First-principles data

| crystal | symmetry | theory | remark | enthalpy of formation [eV/atom] |
|---|---|---|---|---|
| Y3Au3Ag3Al2Ga | Imm2 | vdW-DF-C09 | doubtful: it includes the strain energy of another functional's geometry | -0.6 |